Simulation summary

Compound, System, Method, Remark, Result
Al(CH2CHCH2)I2(ads) → AlI2(ads) + CH2CHCH2(ads) on mixed-terminated (Al/Ir) IrAl(110), -, RPBE//rev-vdW-DF2, this method puts whole depositions too far uphill, energy of reaction with all species adsorbed separately -0.28 eV
the reaction CH3NC(CH3)NCH* → CH3NC(CH3)NC* + H* on Rh(111), -, RPBE//rev-vdW-DF2, not checked against measurements, energy of reaction with all species adsorbed separately -0.38 eV
"loss of one H atom from adsorbed CH3CH2CH2 to the surface, forming CH3CHCH2* and H*, on Si-terminated TiSi2 (C54) (111)", -, optB88-vdW//rev-vdW-DF2, not checked against measurements, energy of reaction with all species adsorbed separately 0.40 eV
*CH3N(CH3)CH2CNCH3 → *CH3NCCH2 + *N(CH3)2 on the Si-terminated (111) facet of CoSi2, -, RPBE//rev-vdW-DF2, not checked against measurements, energy of reaction with all species adsorbed separately -0.55 eV
CH2CCH2* dissociation to CH2CCH* + H* at the (321) surface of molybdenum, -, RPBE//rev-vdW-DF2, not checked against measurements, energy of reaction with all species adsorbed separately -0.81 eV
borophosphosilicate glass with three B and two P to 14 Si (modelled as Si28B6P4O75), "reaction P-O + HF → P-F + H-O of one molecule with one P-O bond, mean over 3 typical bonds", r2SCAN on r2SCAN+rVV10 geometries, the same calculation in r2SCAN+rVV10 missed its lab check on reaction energies; the glass is a bond-switching model, "energy of reaction from the separated gas molecule and glass, negative when energetically favored 0.04 eV"
*CH2CHCHN(CH2)CH2 → *CH2NCH2 + *CH2CHCH on the Si-terminated (111) facet of NiSi2, -, RPBE//rev-vdW-DF2, not checked against measurements, energy of reaction with all species adsorbed separately -0.05 eV
otherwise H-saturated 4H-SiC(000-1), "reaction SiH2Cl2(g) → SiH2Cl* + Cl* (dissociative adsorption) at two neighbouring top atoms (bare C and bare C), periodic surface cell, 0.98 nm²", rev-vdW-DF2//r2SCAN+rVV10, not checked against measurements, "overall reaction energy, from the separated reactants to the product -2.97 eV"
CH2CH2OH* dissociation to CH2CHOH* + H* at the (110) surface of tungsten, -, r2SCAN+rVV10//rev-vdW-DF2, not checked against measurements, energy of reaction with all species adsorbed separately -0.77 eV
cyclo[CH(CH2CH3)CH2CH2CH2CH2](ads) → cyclo[C(CH2CH3)CH2CH2CH2CH2](ads) + H(ads) over Al-terminated RuAl (100), -, r2SCAN+rVV10//rev-vdW-DF2, not checked against measurements, energy of reaction with all species adsorbed separately 0.50 eV
"boron-doped amorphous silica (4 B per 15 Si, Si30B8O72 supercell)", "reaction Si-O + HF → Si-F + H-O of one molecule with one Si-O bond, single site chosen for a low-energy product: bond length 1.63 Å, Si under attack bound to 4 O, departing O bound to 1 B and 1 Si with a bond angle of 137°", PBE0-D3(BJ) on r2SCAN+rVV10 geometries, the same calculation in r2SCAN+rVV10 missed its lab check on reaction energies; the glass is a bond-switching model, "energy of reaction from the separated gas molecule and glass, negative when energetically favored -0.93 eV"
formation of CH3* and adsorbed atomic carbon from CH3C* on Al-terminated gamma-TiAl(110), -, optB88-vdW//rev-vdW-DF2, not checked against measurements, energy of reaction with all species adsorbed separately 0.27 eV